Simulation summary

- hydroxylated anatase TiO2(001), with 4.7 terminal OH per nm², surface O atom (bonded to H and Ti, and to Ti of the adsorbate; 0.3 Å above the adsorbate-free surface's top heavy atom) beside the adsorbed product of the step O-H* + TiBr4 → O-TiBr3* + HBr, coverage 0.78 per nm²: r2SCAN+rVV10 (remark: the real surface's full reconstruction is left out; the product may have lower forms) oxygen–hydrogen bond length 0.97 Å, oxygen–titanium bond length 1.93 Å, d(O–Ti_ads) 2.09 Å
- hydroxylated wz-ZnO(0001) (5.6 μ-OH nm⁻²), surface O atom (bonded to H and Zn, and to Si of the adsorbate; donating an H bond to O; 0.5 Å above the adsorbate-free surface's top heavy atom) beside reacted SiH2I2 (split into SiH2 (on O) and 2 × I (on Zn)), at a coverage of 0.92/nm²: r2SCAN+rVV10 (remark: the slab has an unscreened polarization field; other products may be lower) oxygen–hydrogen bond length 1.01 Å, oxygen–zinc bond length 2.08 Å, d(O–Si_ads) 1.67 Å, H···O distance as donor D in D–H···O 1.64 Å
- In0.5Ga0.5As(110) (clean surface), O atom (bonded to H and C; donating an H bond to O) of intact adsorbed hexafluoroacetylacetone (enol), at a coverage of 0.69/nm²: r2SCAN+rVV10 (remark: the alloy is an ordered stand-in) oxygen–hydrogen bond length 1.00 Å, oxygen–carbon bond length 1.39 Å, H···O distance as donor D in D–H···O 1.63 Å, perpendicular height above the outermost heavy atom of the adsorbate-free substrate 1.0 Å
- Ge(100)(2×1) with 0.5 ML OH and 0.5 ML H paired on each dimer, with OH confined to one side of the row, surface O atom (bonded to H and Ge, and to Zr of the adsorbate; 0.1 Å above the adsorbate-free surface's top heavy atom) beside the adsorbed product of the step O-H* + ZrCl4 → O-ZrCl3* + HCl, at a coverage of 0.78/nm²: r2SCAN+rVV10 (remark: the product may have lower forms) oxygen–hydrogen bond length 0.97 Å, oxygen–germanium bond length 1.90 Å, d(O–Zr_ads) 2.26 Å
- hydroxylated hexagonal La2O3(0001), with 10.0 OH per nm², surface O atom (bonded to H and 2 La; donating an H bond to S; 0.1 Å below the adsorbate-free surface's top heavy atom; one of 2 alike) beside reacted H2S (split into SH (on La) and H (on O)), coverage 0.83 per nm²: r2SCAN+rVV10 (remark: one of several forms of this termination; the surface is metastable, as it has a lower form; other products may be lower) oxygen–hydrogen bond length 0.97 Å, d_min(O–La) 2.39 Å, O-La bond length (max) 2.43 Å, H···S distance as donor D in D–H···S 2.41 Å
- hydroxylated monoclinic HfO2(001) surface (7.6 bridging OH/nm²), surface O atom (bonded to H and 2 Hf; accepting an H bond from O; 0.2 Å below the adsorbate-free surface's top heavy atom) beside reacted HCl (split into Cl (on Hf) and H (on O)), at a coverage of 0.95/nm²: r2SCAN+rVV10 (remark: other products may be lower) oxygen–hydrogen bond length 0.97 Å, d_min(O–Hf) 2.13 Å, O-Hf bond length (max) 2.18 Å, r(H···A) as hydrogen-bond acceptor from O–H 1.76 Å
- α-cristobalite SiO2(101) with 4.9 single silanols per nm², surface O atom (bonded to H and Si, and to Ga of the adsorbate; level with the adsorbate-free surface's top heavy atom) beside the adsorbed product of the step O-Ga(NMe2)2* + H → O-Ga(NMe2)* + HNMe2 (earlier: Ga(NMe2)3 monomer binds at O-H and loses NMe2 as HNMe2), coverage 0.61 per nm²: r2SCAN+rVV10 (remark: the product may have lower forms) oxygen–hydrogen bond length 0.97 Å, oxygen–silicon bond length 1.67 Å, d(O–Ga_ads) 2.21 Å
- hydroxylated β-Ga2O3(010), with 5.8 terminal OH and 5.8 bridging OH per nm², surface O atom (bonded to H and Ga, and to Al of the adsorbate; 0.1 Å below the adsorbate-free surface's top heavy atom; one of 2 alike) beside the adsorbed product of the step O-H* + AlCl3 → O-AlCl2* + HCl, coverage 0.73 per nm²: r2SCAN+rVV10 (remark: the product may have lower forms) oxygen–hydrogen bond length 0.96 Å, oxygen–gallium bond length 1.91 Å, d(O–Al_ads) 1.86 Å
- hydroxylated MgO(111), with 13.1 bridging OH per nm², surface O atom (bonded to H and 3 Mg, and to In of the adsorbate; donating 2 H bonds to O; 0.2 Å above the adsorbate-free surface's top heavy atom) beside intact adsorbed InMe3, coverage 1.09 per nm²: r2SCAN+rVV10 oxygen–hydrogen bond length 0.97 Å, d_min(O–Mg) 2.15 Å, O-Mg bond length (max) 2.21 Å, d(O–In_ads) 2.28 Å, shortest donated H···O hydrogen-bond length 2.10 Å
- hydroxylated monoclinic ZrO2(-111) surface (4.5 bridging OH/nm²), surface O atom (bonded to H and Zr, and to Zr of the adsorbate; 0.2 Å above the adsorbate-free surface's top heavy atom) beside intact adsorbed Zr(NMe2)4, at a coverage of 0.75/nm²: r2SCAN+rVV10 (remark: a bond of the surface opens) oxygen–hydrogen bond length 0.96 Å, oxygen–zirconium bond length 2.17 Å, d(O–Zr_ads) 2.19 Å